Computed values

L12 TiPt3 (Pm-3m, cubic), In_Ti, site fraction 1/8 by PBEsol+DMFT => maximum PM-phase persistent d-shell moment 0.087 μB, highest instantaneous on-site magnetic moment of the d electrons 1.553 μB
HfZr2V2N5 (R-3m, rhombohedral) by PBEsol+DMFT (remark: not the ground state) => maximum PM-phase persistent d-shell moment 1.704 μB, highest instantaneous on-site magnetic moment of the d electrons 2.291 μB
(110)-oriented TaMnRuGa surface (F-43m, cubic), 4.3 Å thick layer by PBEsol+DMFT => maximum PM-phase persistent d-shell moment 2.494 μB, highest instantaneous on-site magnetic moment of the d electrons 2.943 μB
V6MoSi (Pm-3, cubic) by PBEsol+DMFT => maximum PM-phase persistent d-shell moment 0.166 μB, highest instantaneous on-site magnetic moment of the d electrons 1.869 μB, QP mass enhancement 1.245
Mn4Co5Pd (P4/mmm, tetragonal) by PBEsol+DMFT => maximum PM-phase persistent d-shell moment 3.111 μB, highest instantaneous on-site magnetic moment of the d electrons 3.376 μB
VSnS4 (P2/c, monoclinic) by PBEsol+DMFT => maximum PM-phase persistent d-shell moment 0.834 μB, highest instantaneous on-site magnetic moment of the d electrons 1.903 μB, QP mass enhancement 1.747
NaZr2VF11 (C2/m, monoclinic) by PBEsol+DMFT => maximum PM-phase persistent d-shell moment 2.966 μB, highest instantaneous on-site magnetic moment of the d electrons 3.005 μB
(010)-oriented TaVWSi6 surface (Fmm2, orthorhombic), 4.0 Å thick layer by PBEsol+DMFT => maximum PM-phase persistent d-shell moment 0.568 μB, highest instantaneous on-site magnetic moment of the d electrons 1.945 μB, QP mass enhancement 1.118
(100)-oriented Mn2FeCo surface (I-4m2, tetragonal), 3.5 Å thick layer by PBEsol+DMFT => maximum PM-phase persistent d-shell moment 3.873 μB, highest instantaneous on-site magnetic moment of the d electrons 3.963 μB
wurtz-kesterite Li2CoSnS4, Bi_Co, site fraction 1/4 by PBEsol+DMFT => maximum PM-phase persistent d-shell moment 2.819 μB, highest instantaneous on-site magnetic moment of the d electrons 2.861 μB
CrPd14Te (P4/mmm, tetragonal) by PBEsol+DMFT => maximum PM-phase persistent d-shell moment 4.407 μB, highest instantaneous on-site magnetic moment of the d electrons 4.482 μB
RhTeBr (P21/m, monoclinic), atomically thin sheet, number of layers: 1 by PBEsol+DMFT => maximum PM-phase persistent d-shell moment 0.016 μB, highest instantaneous on-site magnetic moment of the d electrons 1.143 μB
Ba2TiMnSe6, (10-10) surface slab, thickness: approx. 12 Å by PBEsol+DMFT (remark: not the ground state) => maximum PM-phase persistent d-shell moment 2.961 μB, highest instantaneous on-site magnetic moment of the d electrons 3.230 μB
Cs2VF4 (I4/mmm, tetragonal), O_F (next to 1 V), site fraction 1/20 by PBEsol+DMFT (remark: not the ground state) => maximum PM-phase persistent d-shell moment 2.963 μB, highest instantaneous on-site magnetic moment of the d electrons 2.999 μB
Mg2Cu2HfSiO8 (C2/m, monoclinic) by PBEsol+DMFT => maximum PM-phase persistent d-shell moment 0.958 μB, highest instantaneous on-site magnetic moment of the d electrons 0.984 μB
D03 triiron aluminide, Be_Fe (next to 4 Al and 4 Fe), site fraction 1/24 by PBEsol+DMFT => maximum PM-phase persistent d-shell moment 2.195 μB, highest instantaneous on-site magnetic moment of the d electrons 2.527 μB
VPt2Se4Te2 (C2/m, monoclinic), neutral Vac_Te, cell size N_atoms = 27 by PBEsol+DMFT => maximum PM-phase persistent d-shell moment 2.109 μB, highest instantaneous on-site magnetic moment of the d electrons 2.536 μB
LaCo (P63/mmc, hexagonal) by PBEsol+DMFT => maximum PM-phase persistent d-shell moment 0.439 μB, highest instantaneous on-site magnetic moment of the d electrons 1.472 μB
Hf3RhCo2 (P4/mmm, tetragonal), Al_Co, site fraction 1/8 by PBEsol+DMFT => maximum PM-phase persistent d-shell moment 0.599 μB, highest instantaneous on-site magnetic moment of the d electrons 1.519 μB
Rh2In2Sn, (10-10) film, about 8 Å thick (on the ordered crystal's own axes) by PBEsol+DMFT => maximum PM-phase persistent d-shell moment 0.055 μB, highest instantaneous on-site magnetic moment of the d electrons 1.139 μB, QP mass enhancement 1.081
Ta2Mo2SSe6I (Pm, monoclinic), two dopants in close proximity by PBEsol+DMFT => maximum PM-phase persistent d-shell moment 0.196 μB, highest instantaneous on-site magnetic moment of the d electrons 1.783 μB
Hf2NbGe2 (P4/mbm, tetragonal) by PBEsol+DMFT => maximum PM-phase persistent d-shell moment 0.134 μB, highest instantaneous on-site magnetic moment of the d electrons 1.736 μB, QP mass enhancement 1.062
Heusler MnCo2Si (Fm-3m, cubic) by PBEsol+DMFT => maximum PM-phase persistent d-shell moment 3.301 μB, highest instantaneous on-site magnetic moment of the d electrons 3.500 μB
BaRuO4F (C2/m, monoclinic) by PBEsol+DMFT => maximum PM-phase persistent d-shell moment 0.534 μB, highest instantaneous on-site magnetic moment of the d electrons 1.719 μB